FeMnRuSi in F-43m was studied in r²SCAN, where its ω_p equals 3.01 eV, its RMS Fermi velocity equals 2.63 ×10⁵ m/s and its bulk resistivity × electron mean free path equals 16.2 ×10⁻¹⁶ Ω m².
Within r²SCAN, Ti5Nb3 in Pmm2 is found to have an ω_p of 3.92 eV, an RMS Fermi velocity of 3.01 ×10⁵ m/s, a bulk resistivity × electron mean free path of 10.2 ×10⁻¹⁶ Ω m², a minimum plasma frequency of 2.33 eV, a highest plasma frequency ω_p in any direction of 4.62 eV and a resistivity scaling figure of merit ρλ for the best axis of 7.54 ×10⁻¹⁶ Ω m².
Within r²SCAN, Nb3Zn8Zr in P3m1 is found to have an ω_p of 1.75 eV, an RMS Fermi velocity of 1.90 ×10⁵ m/s, a bulk resistivity × electron mean free path of 36.0 ×10⁻¹⁶ Ω m², a minimum plasma frequency of 1.28 eV, a highest plasma frequency ω_p in any direction of 1.94 eV and a resistivity scaling figure of merit ρλ for the best axis of 30.4 ×10⁻¹⁶ Ω m².
Nb4AuIn in Cmmm was studied in r²SCAN, where its ω_p equals 4.96 eV, its RMS Fermi velocity equals 5.47 ×10⁵ m/s, its bulk resistivity × electron mean free path equals 12.3 ×10⁻¹⁶ Ω m², its minimum plasma frequency equals 3.78 eV, its highest plasma frequency ω_p in any direction equals 5.65 eV and its resistivity scaling figure of merit ρλ for the best axis equals 9.60 ×10⁻¹⁶ Ω m².
Within r²SCAN, In5Rh2 in C2/m is found to have an ω_p of 4.01 eV, an RMS Fermi velocity of 6.70 ×10⁵ m/s, a bulk resistivity × electron mean free path of 22.4 ×10⁻¹⁶ Ω m², a minimum plasma frequency of 3.05 eV, a highest plasma frequency ω_p in any direction of 4.92 eV and a resistivity scaling figure of merit ρλ for the best axis of 17.1 ×10⁻¹⁶ Ω m².
CPtV2 in R-3m was studied in r²SCAN, where its ω_p equals 5.56 eV, its RMS Fermi velocity equals 4.98 ×10⁵ m/s, its bulk resistivity × electron mean free path equals 8.37 ×10⁻¹⁶ Ω m², its minimum plasma frequency equals 3.28 eV, its highest plasma frequency ω_p in any direction equals 6.40 eV and its resistivity scaling figure of merit ρλ for the best axis equals 6.33 ×10⁻¹⁶ Ω m².
Y6NiTe5 in C2/m was studied in r2SCAN+rVV10, where its ω_p equals 1.29 eV, its RMS Fermi velocity equals 2.57 ×10⁵ m/s, its bulk resistivity × electron mean free path equals 85.1 ×10⁻¹⁶ Ω m², its minimum plasma frequency equals 1.25 eV, its highest plasma frequency ω_p in any direction equals 1.32 eV and its resistivity scaling figure of merit ρλ for the best axis equals 76.9 ×10⁻¹⁶ Ω m².
AuNb2S4 in P3m1 was studied in r2SCAN+rVV10, where its ω_p equals 2.41 eV, its RMS Fermi velocity equals 3.34 ×10⁵ m/s, its bulk resistivity × electron mean free path equals 28.7 ×10⁻¹⁶ Ω m², its minimum plasma frequency equals 0.54 eV, its highest plasma frequency ω_p in any direction equals 2.93 eV and its resistivity scaling figure of merit ρλ for the best axis equals 19.5 ×10⁻¹⁶ Ω m².
Ag4Al2Zn in R-3m was studied in r²SCAN, where its ω_p equals 7.60 eV, its RMS Fermi velocity equals 11.9 ×10⁵ m/s, its bulk resistivity × electron mean free path equals 10.5 ×10⁻¹⁶ Ω m², its minimum plasma frequency equals 7.02 eV, its highest plasma frequency ω_p in any direction equals 7.88 eV and its resistivity scaling figure of merit ρλ for the best axis equals 9.86 ×10⁻¹⁶ Ω m².
HfPd7Sb2 in I4/mmm was studied in r²SCAN, where its ω_p equals 3.09 eV, its RMS Fermi velocity equals 4.55 ×10⁵ m/s, its bulk resistivity × electron mean free path equals 28.0 ×10⁻¹⁶ Ω m², its minimum plasma frequency equals 2.68 eV, its highest plasma frequency ω_p in any direction equals 3.28 eV and its resistivity scaling figure of merit ρλ for the best axis equals 24.9 ×10⁻¹⁶ Ω m².
Within r²SCAN, Cu3S2 in Cm is found to have an ω_p of 3.36 eV, an RMS Fermi velocity of 3.78 ×10⁵ m/s, a bulk resistivity × electron mean free path of 16.9 ×10⁻¹⁶ Ω m², a minimum plasma frequency of 2.55 eV, a highest plasma frequency ω_p in any direction of 4.02 eV and a resistivity scaling figure of merit ρλ for the best axis of 12.0 ×10⁻¹⁶ Ω m².
AuCaNi in Imma was studied in r²SCAN, where its ω_p equals 3.42 eV, its RMS Fermi velocity equals 4.59 ×10⁵ m/s, its bulk resistivity × electron mean free path equals 20.2 ×10⁻¹⁶ Ω m², its minimum plasma frequency equals 3.18 eV, its highest plasma frequency ω_p in any direction equals 3.73 eV and its resistivity scaling figure of merit ρλ for the best axis equals 17.9 ×10⁻¹⁶ Ω m².
Ag5Sr5Zn2 in C2/m was studied in r²SCAN, where its ω_p equals 3.47 eV, its RMS Fermi velocity equals 4.79 ×10⁵ m/s, its bulk resistivity × electron mean free path equals 22.0 ×10⁻¹⁶ Ω m², its minimum plasma frequency equals 3.29 eV, its highest plasma frequency ω_p in any direction equals 3.60 eV and its resistivity scaling figure of merit ρλ for the best axis equals 19.8 ×10⁻¹⁶ Ω m².
Within r²SCAN, AlGaV3 in C2/m is found to have an ω_p of 1.34 eV, an RMS Fermi velocity of 1.26 ×10⁵ m/s, a bulk resistivity × electron mean free path of 36.8 ×10⁻¹⁶ Ω m², a minimum plasma frequency of 1.03 eV, a highest plasma frequency ω_p in any direction of 1.59 eV and a resistivity scaling figure of merit ρλ for the best axis of 26.3 ×10⁻¹⁶ Ω m².
Within r²SCAN, AlNb2Ni2 in Cmmm is found to have an ω_p of 4.57 eV, an RMS Fermi velocity of 4.31 ×10⁵ m/s, a bulk resistivity × electron mean free path of 10.7 ×10⁻¹⁶ Ω m², a minimum plasma frequency of 2.94 eV, a highest plasma frequency ω_p in any direction of 5.83 eV and a resistivity scaling figure of merit ρλ for the best axis of 6.88 ×10⁻¹⁶ Ω m².
Al2CoIr2MgTi2 in P-4m2 was studied in r²SCAN, where its ω_p equals 2.37 eV, its RMS Fermi velocity equals 2.70 ×10⁵ m/s, its bulk resistivity × electron mean free path equals 25.4 ×10⁻¹⁶ Ω m², its minimum plasma frequency equals 2.23 eV, its highest plasma frequency ω_p in any direction equals 2.43 eV and its resistivity scaling figure of merit ρλ for the best axis equals 23.4 ×10⁻¹⁶ Ω m².
Na3PTe4 in I-43m was studied in r2SCAN+rVV10, where its ω_p equals 0.41 eV, its RMS Fermi velocity equals 2.00 ×10⁵ m/s and its bulk resistivity × electron mean free path equals 688 ×10⁻¹⁶ Ω m².
Within r²SCAN, InSSc3 in Pnma is found to have an ω_p of 2.15 eV, an RMS Fermi velocity of 2.54 ×10⁵ m/s, a bulk resistivity × electron mean free path of 31.1 ×10⁻¹⁶ Ω m², a minimum plasma frequency of 0.87 eV, a highest plasma frequency ω_p in any direction of 3.39 eV and a resistivity scaling figure of merit ρλ for the best axis of 14.0 ×10⁻¹⁶ Ω m².
Within r²SCAN, LiRh3 in Imm2 is found to have an ω_p of 6.60 eV, an RMS Fermi velocity of 5.27 ×10⁵ m/s, a bulk resistivity × electron mean free path of 6.55 ×10⁻¹⁶ Ω m², a minimum plasma frequency of 4.91 eV, a highest plasma frequency ω_p in any direction of 8.20 eV and a resistivity scaling figure of merit ρλ for the best axis of 4.64 ×10⁻¹⁶ Ω m².
Within r²SCAN, Pd7Sr2 in R-3m is found to have an ω_p of 2.97 eV, an RMS Fermi velocity of 2.95 ×10⁵ m/s, a bulk resistivity × electron mean free path of 19.5 ×10⁻¹⁶ Ω m², a minimum plasma frequency of 2.83 eV, a highest plasma frequency ω_p in any direction of 3.04 eV and a resistivity scaling figure of merit ρλ for the best axis of 19.0 ×10⁻¹⁶ Ω m².
Within r²SCAN, Ag2Ca2Y in P4/mbm is found to have an ω_p of 2.58 eV, an RMS Fermi velocity of 3.67 ×10⁵ m/s, a bulk resistivity × electron mean free path of 30.0 ×10⁻¹⁶ Ω m², a minimum plasma frequency of 2.07 eV, a highest plasma frequency ω_p in any direction of 3.37 eV and a resistivity scaling figure of merit ρλ for the best axis of 19.3 ×10⁻¹⁶ Ω m².
Ga9Ir2La3 in Immm was studied in r²SCAN, where its ω_p equals 2.63 eV, its RMS Fermi velocity equals 3.48 ×10⁵ m/s, its bulk resistivity × electron mean free path equals 28.0 ×10⁻¹⁶ Ω m², its minimum plasma frequency equals 2.12 eV, its highest plasma frequency ω_p in any direction equals 3.16 eV and its resistivity scaling figure of merit ρλ for the best axis equals 22.0 ×10⁻¹⁶ Ω m².
CrSe2 in P-3m1 was studied in r2SCAN+rVV10, where its ω_p equals 3.96 eV, its RMS Fermi velocity equals 4.97 ×10⁵ m/s, its bulk resistivity × electron mean free path equals 16.2 ×10⁻¹⁶ Ω m², its minimum plasma frequency equals 3.24 eV, its highest plasma frequency ω_p in any direction equals 4.28 eV and its resistivity scaling figure of merit ρλ for the best axis equals 13.8 ×10⁻¹⁶ Ω m².
AuHf2Pt3 in P4mm was studied in r²SCAN, where its ω_p equals 4.71 eV, its RMS Fermi velocity equals 7.47 ×10⁵ m/s, its bulk resistivity × electron mean free path equals 17.1 ×10⁻¹⁶ Ω m², its minimum plasma frequency equals 4.01 eV, its highest plasma frequency ω_p in any direction equals 5.03 eV and its resistivity scaling figure of merit ρλ for the best axis equals 14.7 ×10⁻¹⁶ Ω m².
Within r²SCAN, AlCaZn in Pnma is found to have an ω_p of 3.84 eV, an RMS Fermi velocity of 5.12 ×10⁵ m/s, a bulk resistivity × electron mean free path of 18.6 ×10⁻¹⁶ Ω m², a minimum plasma frequency of 3.07 eV, a highest plasma frequency ω_p in any direction of 4.80 eV and a resistivity scaling figure of merit ρλ for the best axis of 12.4 ×10⁻¹⁶ Ω m².
Within r²SCAN, IrRh5Ta4 in P-1 is found to have an ω_p of 3.29 eV, an RMS Fermi velocity of 3.02 ×10⁵ m/s, a bulk resistivity × electron mean free path of 15.6 ×10⁻¹⁶ Ω m², a minimum plasma frequency of 2.94 eV, a highest plasma frequency ω_p in any direction of 3.72 eV and a resistivity scaling figure of merit ρλ for the best axis of 12.6 ×10⁻¹⁶ Ω m².
AgGaLa2 in P4/mmm was studied in r²SCAN, where its ω_p equals 3.71 eV, its RMS Fermi velocity equals 4.94 ×10⁵ m/s, its bulk resistivity × electron mean free path equals 19.4 ×10⁻¹⁶ Ω m², its minimum plasma frequency equals 3.31 eV, its highest plasma frequency ω_p in any direction equals 3.89 eV and its resistivity scaling figure of merit ρλ for the best axis equals 17.5 ×10⁻¹⁶ Ω m².
Within r²SCAN, AgIn3Pd4Sr2 in P-4m2 is found to have an ω_p of 4.76 eV, an RMS Fermi velocity of 6.55 ×10⁵ m/s, a bulk resistivity × electron mean free path of 14.8 ×10⁻¹⁶ Ω m², a minimum plasma frequency of 3.75 eV, a highest plasma frequency ω_p in any direction of 5.20 eV and a resistivity scaling figure of merit ρλ for the best axis of 12.5 ×10⁻¹⁶ Ω m².
Within r²SCAN, Ag2LaPt2 in I4/mmm is found to have an ω_p of 4.25 eV, an RMS Fermi velocity of 5.62 ×10⁵ m/s, a bulk resistivity × electron mean free path of 18.0 ×10⁻¹⁶ Ω m², a minimum plasma frequency of 4.01 eV, a highest plasma frequency ω_p in any direction of 4.69 eV and a resistivity scaling figure of merit ρλ for the best axis of 12.7 ×10⁻¹⁶ Ω m².
Within r²SCAN, Nb6InGa in R-3 is found to have an ω_p of 3.69 eV, an RMS Fermi velocity of 2.73 ×10⁵ m/s, a bulk resistivity × electron mean free path of 10.8 ×10⁻¹⁶ Ω m², a minimum plasma frequency of 3.65 eV, a highest plasma frequency ω_p in any direction of 3.71 eV and a resistivity scaling figure of merit ρλ for the best axis of 10.7 ×10⁻¹⁶ Ω m².
Within r²SCAN, Ti2Co2In in Cmmm is found to have an ω_p of 3.73 eV, an RMS Fermi velocity of 3.77 ×10⁵ m/s, a bulk resistivity × electron mean free path of 14.2 ×10⁻¹⁶ Ω m², a minimum plasma frequency of 1.77 eV, a highest plasma frequency ω_p in any direction of 4.57 eV and a resistivity scaling figure of merit ρλ for the best axis of 9.61 ×10⁻¹⁶ Ω m².
Within r²SCAN, CuInSr in C2/m is found to have an ω_p of 4.02 eV, an RMS Fermi velocity of 5.37 ×10⁵ m/s, a bulk resistivity × electron mean free path of 18.1 ×10⁻¹⁶ Ω m², a minimum plasma frequency of 2.83 eV, a highest plasma frequency ω_p in any direction of 4.74 eV and a resistivity scaling figure of merit ρλ for the best axis of 12.8 ×10⁻¹⁶ Ω m².